DFT results

Formula	Space group	Functional	Formation enthalpy [eV/atom]
Nb3Si2	P4/mbm	optB88-vdW	-0.57
La5C	R-3m	rev-vdW-DF2	-0.03
SrCaAuP	F-43m	DFT (r2SCAN)	-1.02
ZnY2ScN	P4/mmm	DFT (r2SCAN)	-0.99